First-principles data

r²SCAN predicts that the (010) surface of perovskite SrIrO3 (space group Pnma) (slab: large) has an adsorption energy of CH3 by r2SCAN of -0.40 eV.
r²SCAN predicts that a (010)-oriented surface of UCoNi (space group Imma, No. 74) has an adsorption energy of CH3 by r2SCAN of -0.13 eV.
r²SCAN gives the (131) surface of MgPt4Cu (space group Cmmm) an adsorption energy of CH3 by r2SCAN of 0.41 eV.
r²SCAN gives a (001)-oriented surface of GdCo2Ni2B (space group Cmm2, No. 35) an adsorption energy of CH3 by r2SCAN of -0.09 eV.
r²SCAN gives a (001)-oriented surface of ZrCu2Si2 (space group I4/mmm, No. 139) (slab: large) an adsorption energy of CH3 by r2SCAN of -0.42 eV.